formula  space group  system  functional  remark  result
PtBaTe (11-20)  P6_3/mmc, #194  slab thickness = 4.6 Å  DFT-PBEsol  -  computed band gap 0.00 eV
In4AuPd15  P4/mmm, #123  neutral Au-on-Pd antisite defect (Au_Pd) (site 1 of 6), calculated in a cell of 40 atoms  DFT-PBEsol  -  density of states within about 0.4 eV of the Fermi level 0.770 states/eV per atom
Co5V4Sb5  I-4, #82  -  DFT-HSE06  -  computed widest gap near the Fermi level 1.361 eV; computed gap between filled and empty levels 1.361 eV
PdRhIr  P-3m1, #164  -  DFT-PBEsol  -  volume 14.0 Å³ per atom
Ir8Mo23La  I-4m2, #119  -  HSE12s  doubtful: the cell's symmetry or starting geometry may have kept it from a lower structure  density of states within about 0.4 eV of the Fermi level 0.912 states/eV per atom
LaSr2F8  Immm, #71  -  vdW-DF3-opt2  -  density of states within about 0.4 eV of the Fermi level 0.505 states/eV per atom
Pb4O2SBr2  C2/m  sheet, 1 layer  HLE16  -  computed smallest direct gap 3.175 eV
Al2InSc4N7  Cm, #8  -  optB88-vdW  -  computed widest gap near the Fermi level 0.998 eV; computed gap between filled and empty levels 0.998 eV